First-principles data

Task: estimate the r2SCAN+rVV10 result for InGa2Sb3 (Cc).
Answer: net spin moment 0.0 μ_B/atom

Task: estimate the r²SCAN result for the sodium indium gallium germanide Na₂InGaGe₄ (Cc).
Answer: net spin moment 0.0 μ_B/atom

Q: What does HSE06+D3 give for PbAgLiSiS₄ (I4̄)?
A: The net spin moment is 0.0 μ_B/atom.

Task: estimate the HSE result for GaSCl (Pbca).
Answer: net spin moment 0.0 μ_B/atom

Task: estimate the r²SCAN result for Ta₃Ru₂ intermetallic (P4/nmm) (remark: the magnetic order is undecided).
Answer: net spin moment 0.1 μ_B/atom

Q: What does GGA-PBEsol give for Li₂Ag intermetallic (P6/mmm)?
A: The net spin moment is 0.0 μ_B/atom.

Q: What does HSE06+D3 give for the zirconium fluoride ZrF₂ (P6₃/mmc)?
A: The net spin moment is 0.0 μ_B/atom.

Q: What does r²SCAN give for Sr2Ca2Dy2NiAl2O11 (C2/m) (remark: 4f moments left out)?
A: The net spin moment is 0.0 μ_B/atom.

Q: What does r²SCAN give for the manganese osmium nitride Mn₂OsN (P6̄m2)?
A: The net spin moment is 0.0 μ_B/atom.

Task: estimate the r²SCAN result for the aluminum boride AlB₂ (Cmcm).
Answer: net spin moment 0.0 μ_B/atom

Task: estimate the r²SCAN result for ZnNH₂Cl (Pna2₁).
Answer: net spin moment 0.0 μ_B/atom

Task: estimate the r2SCAN+rVV10 result for As2Te3 (Pnn2).
Answer: net spin moment 0.0 μ_B/atom

Q: What does r²SCAN give for ReFe3Si4 (P4/mmm)?
A: The net spin moment is 0.0 μ_B/atom.

Q: What does r²SCAN give for the zinc aluminum zirconium nitride ZnAl₂Zr₇N₁₁ (Pm)?
A: The net spin moment is 0.0 μ_B/atom.

Task: estimate the HSE06+D3 result for Ba2Mg3CdAs4 (P-4m2).
Answer: net spin moment 0.0 μ_B/atom

Q: What does r2SCAN+U give for the potassium molybdenum oxide K₃MoO₄ (P1̄) (remark: the magnetic order is undecided)?
A: The net spin moment is 0.1 μ_B/atom.

Task: estimate the r²SCAN result for the cesium potassium hafnium oxide CsKHfO₃ (Pnma).
Answer: net spin moment 0.0 μ_B/atom

Q: What does r²SCAN give for NaSr2C6S2 (R3m)?
A: The net spin moment is 0.0 μ_B/atom.

Q: What does r²SCAN give for TiSc₂B₄S (P6̄m2)?
A: The net spin moment is 0.0 μ_B/atom.

Q: What does r²SCAN give for SmMnGa intermetallic (Pnma) (remark: 4f moments left out)?
A: The net spin moment is 0.0 μ_B/atom.

Q: What does r2SCAN+U give for the cesium nickel oxide CsNiO₂ (P1)?
A: The net spin moment is 0.1 μ_B/atom.

Task: estimate the r²SCAN result for SnTe (R3m).
Answer: net spin moment 0.0 μ_B/atom

Task: estimate the r²SCAN result for LaMo6S8 (R-3).
Answer: net spin moment 0.0 μ_B/atom

Q: What does r2SCANh give for La₈N₇F₁₁ (C2/m)?
A: The net spin moment is 0.0 μ_B/atom.